Computed values

| crystal | symmetry | system | theory | result |
|---|---|---|---|---|
| Pd3Ag | I4/mmm | - | DFT (r2SCAN) | volume 15.5 Å³ per atom |
| mercuric cyanamide | P21/c, monoclinic | -1.5% isotropic strain within the (010) plane | vdW-DF-cx | computed band gap 1.89 eV |